First-principles data

Calculations on an O atom (bonded to 2 In, 1 Ga and 1 Zn; 2.52 Å from the defect) at an O vacancy holding two H (charge 0; as two H on metals; the missing O was bonded to 2 In and 1 Ga; nearest metals In at 1.8 Å, In at 2.1 Å, Ga at 2.9 Å, In at 3.2 Å and In at 3.5 Å) in amorphous In-Ga-Zn oxide (In:Ga:Zn = 10:1:1) with r²SCAN (remark: not checked against measurements; a learned potential made the glass; with the core hole its sign may differ) yield an initial-state O 1s binding-energy shift (relative to its element's mean in the defect-free film) of 0.33 eV and an initial-state O 1s binding-energy shift (relative to the same atom without the defect) of -0.22 eV.